First-principles data

With rigid-ion Morse (force field), we obtain for Al2O3 in R3m (uniaxial [0001] strain of +2.4%) an E(ε) − E(0) of 4.613 meV atom⁻¹ and an axial stress under uniaxial loading (tensile positive) of 6.720 GPa.
Calculations on Sc4InN5 in R-3m (+2% equibiaxial strain in (0001), other strain components zero) with MACE-MPA-0 (machine-learned potential) yield an E(ε) − E(0) of 13.96 meV atom⁻¹ and a ⟨σ∥⟩ (tension positive) of 9.110 GPa.